Calculated properties

crystal; symmetry; case; functional; remark; shear component of the Cauchy stress at an imposed shear strain of 1.4% [GPa]; shear component of the Cauchy stress at an imposed shear strain of 3.5% [GPa]; shear component of the Cauchy stress at an imposed shear strain of 7% [GPa]; shear component of the Cauchy stress at an imposed shear strain of 10.5% [GPa]; shear component of the Cauchy stress at an imposed shear strain of 14% [GPa]; shear component of the Cauchy stress at an imposed shear strain of 17.5% [GPa]
aluminum nitride; P6_3mc, No. 186; ordered alloy with B substituting for 1 of 4 Al atoms, wurtzite-type Al3BN4, charge-neutral Cm cell, B ordered in full (0001) layers, (10-10)[-12-10] shear with the remaining stresses relaxed to zero; r2SCAN; "the cell distorts with no load, and only one orientation of that was followed; B has broken a bond, so the cell is no longer wurtzite"; 1.34; 3.30; 6.34; 8.92; 10.9; 12.1